Simulation summary

[r²SCAN] tetragonal SrIrSiN (P4/nmm, no. 129): plasma frequency = 2.22 eV, rms Fermi velocity = 5.42 ×10⁵ m/s, resistivity times mean free path = 61.8 ×10⁻¹⁶ Ω m², lowest plasma frequency = 0.90 eV, highest plasma frequency = 2.64 eV, resistivity times mean free path along best axis = 45.5 ×10⁻¹⁶ Ω m²
[r²SCAN] Tc2P3 (C2/m): plasma frequency = 2.55 eV, rms Fermi velocity = 3.53 ×10⁵ m/s, resistivity times mean free path = 28.6 ×10⁻¹⁶ Ω m², lowest plasma frequency = 1.74 eV, highest plasma frequency = 3.23 eV, resistivity times mean free path along best axis = 19.1 ×10⁻¹⁶ Ω m²
[r²SCAN] monoclinic PdAu₆In₂ (C2/m, no. 12): plasma frequency = 6.83 eV, rms Fermi velocity = 10.8 ×10⁵ m/s, resistivity times mean free path = 11.8 ×10⁻¹⁶ Ω m², lowest plasma frequency = 6.17 eV, highest plasma frequency = 7.42 eV, resistivity times mean free path along best axis = 9.95 ×10⁻¹⁶ Ω m²
[r2SCAN+rVV10] Bi2Te (P-3m1): plasma frequency = 0.96 eV, rms Fermi velocity = 5.61 ×10⁵ m/s, resistivity times mean free path = 321 ×10⁻¹⁶ Ω m², lowest plasma frequency = 0.53 eV, highest plasma frequency = 1.11 eV, resistivity times mean free path along best axis = 241 ×10⁻¹⁶ Ω m²